Computed values

| compound | space group | theory | result |
|---|---|---|---|
| In₂CdI₂Cl₂ | C2/m | r2SCAN+rVV10 | field gradient Vzz (I) -20.9 ×10²¹ V/m²; field gradient's asymmetry (I) 0.25; quadrupole coupling size (I) 348 MHz; highest NQR line (I) 103 MHz; field gradient Vzz (Cl) 5.77 ×10²¹ V/m²; field gradient's asymmetry (Cl) 0.11 |
| Zn₃Au₂Y | P6/mmm | DFT (r2SCAN) | shear modulus 47.2 GPa; Young's modulus 124 GPa; Poisson ratio 0.32; density 10.5 g/cm³; hydrostatic bulk modulus 112 GPa; universal anisotropy index 0.08 |
| C6H8N2OS | P21/c | r2SCAN + SOC | valence spin splitting 0.00 meV; valence spin splitting coefficient α 0.00 eV Å; conduction spin splitting 0.00 meV; conduction spin splitting coefficient α 0.00 eV Å |
| C₄H₄Cl₄O₃ | P2₁/c | DFT (r2SCAN) | r2SCAN gap without the coupling 4.89 eV |
| Al₂NiAc₃O₉ | P3̄m1 | r2SCAN+U | sizes of spin moments (with spin-orbit coupling, Ni) 1.28 μB; net spin moment (with spin-orbit coupling) 1.00 μB per formula unit |
| NiCo₂La | R3m | DFT (r2SCAN) | bulk modulus 87 GPa |
| TlSeO₂F | P2₁/m | r2SCAN+rVV10 | mean Bader basin volume (Tl) 29.6 Å³; mean Bader basin volume (Se) 15.0 Å³; mean Bader basin volume (O) 16.6 Å³; mean Bader basin volume (F) 15.7 Å³ |
| face-centered cubic actinium | - | DFT (r2SCAN) | permittivity at 633 nm (ε1) -7.4; permittivity at 633 nm (ε2) 15 |
| Ca₅Ge₅Si₂ | C2/m | DFT (r2SCAN) | colour CIELAB (L*) 75; colour CIELAB (a*) 0.00; colour CIELAB (b*) 0.00; colour CIELAB (C*) 0.00 |
| Sn₂In₃AgS₈ | R3m | DFT (r2SCAN) | states at the Fermi level 0.050 per eV per atom |
| LaIrSn5 | P4/mmm | DFT (r2SCAN) | mean Bader charge (La) 1.39 e; mean Bader charge (Ir) -1.24 e; mean Bader charge (Sn) -0.03 e |
| Al₃GaMn | Imma | DFT (r2SCAN) | elastic constant (C44) 62.8 GPa; elastic constant (C55) 19.1 GPa; elastic constant (C66) 46.7 GPa |
| Rb2GeOSe2 | C2/m | r2SCAN+rVV10 | energy above hull 34 meV/atom; cohesive energy 3.67 eV/atom; density 3.87 g/cm³ |
| In₄KI₅ | I4/m | r2SCAN+rVV10 shifted to the HSE06 gap | refractive index at long wavelengths 2.48; electronic permittivity 6.16; refractive index at 589 nm 2.93; birefringence at long wavelengths 0.067; birefringence at 589 nm 0.234; onset of direct absorption at 1 per μm 2.09 eV |
| Sc2SnSe4 | C2/m | r2SCAN+rVV10 | shear modulus 26.1 GPa; Young's modulus 66.8 GPa; Poisson ratio 0.28; density 4.77 g/cm³; hydrostatic bulk modulus 50.0 GPa; universal anisotropy index 0.19 |
| Ge₂S₃Br₂ | P1̄ | r2SCAN+rVV10 | nearest neighbours (Ge–S) 2.22 Å; nearest neighbours (Ge–Br) 2.28 Å |